Simulation summary

intermetallic NbNi2 (I4/mmm), neutral Ni-on-Nb antisite defect, periodic cell with 27 atoms / AM05 / density of states within about 0.4 eV of the Fermi energy 0.761 states/eV per atom
1T-SnSe2 (P-3m1), Ca substituting for Sn, 1 in 9 / rVV10 / substitutional energy -1.44 eV
intermetallic MnPt2Al(110) surface (P4/mmm), slab thickness = 4.0 Å / LDA (remark: not the ground state; doubtful: it includes the strain energy of another functional's geometry) / surface energy 2.21 J/m2
cobalt nickel boride CoNiB2 (Pmc21) / rev-vdW-DF2 / density of states within about 0.4 eV of the Fermi energy 0.496 states/eV per atom
MgZn2SSe2 (I-4m2), (100) surface, 9.9 Å film / GGA-PBEsol / computed minimum vertical band gap 2.123 eV
ordered CdS0.25Se0.5Te0.25 (I-42m) / GGA-PBEsol / hole effective mass m_h* harmonically averaged over directions 0.168 m₀ / G_VRH 15.54 GPa / aggregate Young's modulus Y (VRH) 42.33 GPa / C11 63.20 GPa / C12 45.04 GPa
intermetallic Hf2Fe3Sn (P63/mmc) / HSE / computed electronic band gap 0.00 eV
TaWMo2 (Imm2), (010) surface, 9.0 Å film / HISS / density of states within about 0.2 eV of the Fermi energy 0.528 states/eV per atom
ordered LaIn0.5Ga0.5(110) surface (Fm-3m), slab thickness = 8.1 Å / rev-vdW-DF2 / density of states within about 0.2 eV of the Fermi energy 1.236 states/eV per atom
cobalt platinum fluoride CoPtF6 (R-3), (10-10) surface plane, slab thickness = 4.3 Å / GGA-PBEsol / largest local magnetic moment (spin contribution) 2.812 μB
CaPtAs (P-6m2), (11-20) surface, 4.2 Å film / r²SCAN / work function Φ 3.89 eV
Ti2CSi MAX phase, Ga substituting for Si, 5.56% Ga doping / HSE / density of states within about 0.4 eV of the Fermi energy 0.287 states/eV per atom
ordered Mg0.5Hg0.5Se(110) surface (I-42d), slab thickness = 8.5 Å / HSE12 / computed electronic band gap 2.64 eV
FePdOTe(100) surface (P4/nmm), slab thickness = 5.8 Å / GGA-PBEsol / net spin moment 0.80 μ_B/atom
hafnium rhodium carbide Hf2Rh6C (Fm-3m), (111) surface plane, slab thickness = 9.2 Å / r²SCAN / mean nearest-neighbour distance 2.178 Å / z_max − z_min of the slab's atomic positions 6.792 Å / shortest interatomic distance 1.979 Å
intermetallic Fe3Pt4PdNi4 (Pm), neutral Ni vacancy (next to 4 Fe, 2 Ni, 2 Pd and 4 Pt), relative to the pure elements, supercell of 24 atoms / HSE (remark: doubtful: it includes the strain energy of another functional's geometry) / energy of formation 1.61 eV
Co4Pd (R-3m), (11-20) surface, 6.3 Å film / GGA-PBEsol / work function Φ 4.62 eV
Cu2PbCaAs2F2 (Imma) / PBEsol+U / density of states within about 0.4 eV of the Fermi energy 0.376 states/eV per atom
intermetallic Rh7Pt5 (C2/m) / LDA / density of states within about 0.4 eV of the Fermi energy 1.593 states/eV per atom
vanadium hafnium niobium carbide VHfNbC3 (P3m1), (11-20) surface plane, slab thickness = 6.2 Å / r²SCAN+rVV10+SOC / work function Φ 3.77 eV
intermetallic TiW2 (Fd-3m), Hf substituting for Ti, substitution level 1/8 / r²SCAN / density of states within about 0.4 eV of the Fermi energy 0.461 states/eV per atom
ordered Hf0.75Zr0.25S2 (R-3m) / HSE06+D3 / mean atomic volume 23.3 Å^3/atom
manganese mercury telluride MnHgTe2 (R-3m), In substituting for Hg, substitution level 1/7 / PBEsol+DMFT / largest long-lived d-shell local moment in the paramagnetic state 3.339 μB / maximum equal-time d-shell moment 3.530 μB
intermetallic SrAu2ZnGa (I-4m2) / GGA-PBEsol / density of states within about 0.4 eV of the Fermi energy 0.461 states/eV per atom
hafnium platinum oxide HfPt2O6 (P-31m) / GGA-PBEsol / G_VRH 94.36 GPa / aggregate Young's modulus Y (VRH) 248.3 GPa / C11 398.1 GPa / C12 201.9 GPa / C13 186.1 GPa
LuSF(11-20) surface (R-3m), slab thickness = 7.8 Å / r²SCAN / electron affinity 2.74 eV
silver cadmium gallium selenide AgCd2GaSe4 (I-42m), (100) surface plane, slab thickness = 6.0 Å / HISS / ionisation energy 6.66 eV
intermetallic Ni5Al(010) surface (Pmmn), slab thickness = 11.1 Å / r²SCAN / surface energy 2.56 J/m2
yttrium scandium indium nitride YScInN3 (Pmmn) / HISS / computed minimum vertical band gap 2.929 eV
intermetallic Ni2AuIn4 (R-3m) / PET-OMat-S (machine-learned potential) / formation energy per atom -0.14 eV atom⁻¹
intermetallic Ca2IrSn8 (P4/mmm), neutral Sn vacancy (site 1 of 3), periodic cell with 33 atoms / GGA-PBEsol / density of states within about 0.4 eV of the Fermi energy 0.429 states/eV per atom
HfZrO4 (Pmn21) / LDA (remark: doubtful: it includes the strain energy of another functional's geometry) / HfO2–ZrO2 mixing energy (Pnma endmembers as reference) 1.722 meV per atom